Q: What does WC give for CdSnO3 (P21/m) (remark: doubtful)?
A: The orientationally averaged effective hole mass (harmonic average) is 0.750 mₑ.

Task: estimate the PBEsol result for Ta4WC2N3 (P3m1).
Answer: enthalpy of formation -0.88 eV per atom

Q: What does r²SCAN give for tetragonal Au3Ag (I4/mmm, no. 139)?
A: The ρph(300 K) in the ab plane is 3.440 micro-ohm cm, the c-axis electron-phonon resistivity at 300 K is 3.226 micro-ohm cm, the λ is 0.204 and the conduction-electron mean free path at 300 K is 29.07 nm.

Q: What does r²SCAN+rVV10 give for rhombohedral Pb3Zn2Se5 (R3m, no. 160) (-1% biaxial strain in the (0001) plane)?
A: The lattice parameter a is 4.103 Å, the length of lattice vector c is 55.21 Å, the crystallographic density Dx is 7.099 g cm⁻³, the mean NN distance is 2.621 Å, the distance from lead to the closest atom in its first coordination shell is 2.845 Å and the first-shell Pb bond distance (max.) is 2.871 Å.

Task: estimate the PBEsol result for orthorhombic ZrAg5 (Cmmm, no. 65).
Answer: Debye temperature ΘD from the average sound velocity 229.0 K

Q: What does PBEsol+DMFT give for cubic MgRh2 (Fd-3m, no. 227)?
A: The largest paramagnetic-state d-shell local moment at long times is 0.124 μB, the maximum instantaneous local moment of a d shell is 1.188 μB and the m*/m_band is 1.233.

Q: What does SevenNet-0 (machine-learned potential) give for Ca2Cu (I4/mmm)?
A: The bulk elastic modulus is 31 GPa.

Q: What does MACE-MPA-0 (machine-learned potential) give for monoclinic Mn2Fe2PdCo (P2/m, no. 10)?
A: The volume per atom is 12.3 A^3/atom.

Q: What does HSE06 give for trigonal La3Tl2Ga (P-3m1, no. 164)?
A: The electronic density of states near the Fermi level (within about 0.2 eV) is 0.421 states/eV per atom, the Voigt–Reuss–Hill shear modulus is 22.74 GPa, the aggregate Young's modulus Y (VRH) is 59.62 GPa, the stiffness matrix element C11 is 92.15 GPa, the stiffness matrix element C12 is 38.36 GPa and the stiffness matrix element C13 is 27.40 GPa.

Q: What does PET-OMAD-S (machine-learned potential) give for monoclinic SrCa4CdSe6 (C2/m, no. 12)?
A: The wavenumber of the lowest-lying optical phonon at the Brillouin zone centre (negative if imaginary) is 57.91 1/cm.

Experiment gives Cu2O (Pn-3m) a = 4.27 Å and a density of 6.104 g/cm³ (cuprite, X-ray density from cell volume, diffraction).
Q: What does r²SCAN give for cuprite (Cu2O)?
A: The lattice parameter a is 4.246 Å, the crystallographic density Dx is 6.208 g cm⁻³, the mean NN distance is 1.839 Å, the distance from oxygen to the closest atom in its first coordination shell is 1.839 Å and the first-shell O bond distance (max.) is 1.839 Å.

Task: estimate the AM05 result for cubic BaY3Pd (Pm-3m, no. 221) (remark: without LO-TO splitting).
Answer: highest-frequency Γ mode without LO–TO splitting 196 1/cm

Q: What does PBEsol give for monoclinic Al3Tl2P3S3 (Pm, no. 6)?
A: The volume per atom is 23.4 A^3/atom.

Task: estimate the r²SCAN result for Mg3Zn3SnO8 (C2/m) (on the lattice of Mg3Zn3GeO8) (remark: without LO-TO splitting).
Answer: highest-frequency Γ mode without LO–TO splitting 637 1/cm

Q: What does r²SCAN give for trigonal Ni9Ga2Ge (P-3m1, no. 164)?
A: The volume per atom is 11.1 A^3/atom.

Task: estimate the GFN1-xTB (tight binding) result for orthorhombic B5N3PAs (Imm2, no. 44) (+0.75% shear strain between [001] and [100]).
Answer: wavenumber of the lowest-lying optical phonon at the Brillouin zone centre (negative if imaginary) 169.4 1/cm

Task: estimate the PET-OMat-S (machine-learned potential) result for orthorhombic ordered Hg0.5Cd0.5Se0.25Te0.75 (Amm2, no. 38).
Answer: enthalpy of formation -0.32 eV per atom

Q: What does HSE06 give for monoclinic Ca2Bi3 (C2/m, no. 12)?
A: The volume per atom is 32.4 A^3/atom.

Q: What does r²SCAN give for tetragonal YScIn2N4 (I-4m2, no. 119) (+1.5% biaxial strain in the (001) plane)?
A: The lattice parameter a is 4.804 Å, the length of lattice vector c is 9.131 Å, the crystallographic density Dx is 6.613 g cm⁻³, the mean NN distance is 2.255 Å, the distance from nitrogen to the closest atom in its first coordination shell is 2.221 Å and the first-shell N bond distance (max.) is 2.403 Å.

Task: estimate the HSE06 result for rhombohedral ordered Ga0.2Al0.8P0.8Sb0.2 (R3m, no. 160) (remark: doubtful: it includes the strain energy of another functional's geometry).
Answer: enthalpy of formation -0.55 eV per atom

Task: estimate the PBEsol result for Hf3VC4 (Pmmm).
Answer: electronic density of states near the Fermi level (within about 0.2 eV) 0.314 states/eV per atom, Voigt–Reuss–Hill shear modulus 189.2 GPa, aggregate Young's modulus Y (VRH) 456.2 GPa, ν (Hill average) 0.206, longitudinal wave velocity of the polycrystalline aggregate 6.645 km/s and transverse wave speed cT in a polycrystalline solid 4.045 km/s

Q: What does r²SCAN give for Ba2Pd2SiGe5 (Amm2) (+1.2% shear strain between [010] and [100]) (remark: without LO-TO splitting)?
A: The highest-frequency Γ mode without LO–TO splitting is 269 1/cm.

Task: estimate the PET-MAD-S 1.6 (machine-learned potential) result for rhombohedral Sc4Zn3Al (R-3m, no. 166).
Answer: Voigt–Reuss–Hill shear modulus 44.12 GPa, aggregate Young's modulus Y (VRH) 109.9 GPa, stiffness matrix element C11 145.6 GPa, stiffness matrix element C12 43.55 GPa, stiffness matrix element C13 27.39 GPa and stiffness matrix element C33 160.2 GPa

Q: What does HISS give for triclinic In2SnTe5 (P1, no. 1)?
A: The electron band mass is 0.44 mₑ.

Task: estimate the r²SCAN+SOC result for ZrPd (P4/nmm) (remark: doubtful).
Answer: average electron speed at the Fermi level 2.951 10⁵ m/s

Task: estimate the rev-vdW-DF2 result for rhombohedral PtN2O2 (R-3m, no. 166) (at 1 GPa).
Answer: volume per atom 13.3 A^3/atom

Q: What does HSE06 give for BaLaZn2Si2 (P-3m1) (+1% biaxial strain in the (0001) plane)?
A: The wavenumber of the lowest-lying optical phonon at the Brillouin zone centre (negative if imaginary) is 72.23 1/cm.

Task: estimate the PBEsol result for wolframite-type ScTaO4 (P2/c) (-2% uniaxial strain along [010]) (remark: without LO-TO splitting).
Answer: highest-frequency Γ mode without LO–TO splitting 821 1/cm

Q: What does SevenNet-l3i5 (machine-learned potential) give for tetragonal ordered PbS0.5Se0.5 (I4_1/amd, no. 141) (at 2 GPa)?
A: The wavenumber of the lowest-lying optical phonon at the Brillouin zone centre (negative if imaginary) is 26.18 1/cm.

Task: estimate the HSE06 result for cubic Nb6PtSn (Pm-3, no. 200).
Answer: electronic density of states near the Fermi level (within about 0.2 eV) 1.162 states/eV per atom

Q: What does HISS give for Sc3HfZr2Ni6 (C2/m) (+1% biaxial strain in the (001) plane)?
A: The computed band gap is 0.00 eV.

Task: estimate the PBEsol result for tetragonal Fr2NbSeCl5 (I4mm, no. 107) (+1.5% uniaxial strain along [001]).
Answer: wavenumber of the lowest-lying optical phonon at the Brillouin zone centre (negative if imaginary) 32.49 1/cm, orientationally averaged electronic relative permittivity εr,∞ 3.589, mean long-wavelength refractive index 1.894 and ne − no 0.088